Computed values

formula & space group & system & functional & effective mass of electrons [m_0] \\
\hline
wurtzite AlN & P63mc & +1% biaxial strain in the (0001) plane & LAK & 0.31 \\